Formula & Space group & Case & Method & Result \\
\hline
Pt5InP & P4/mmm & neutral O interstitial, 28-atom cell & DFT-PBEsol & maximum atomic displacement in the host lattice 0.535 Å \\
monoclinic HfO2 & - & (010) face, film 5.2 angstroms in thickness & DFT-r2SCAN & mean distance to the closest neighbouring atom 1.962 Å; film thickness (nucleus to nucleus) 4.116 Å; min. internuclear distance 1.914 Å \\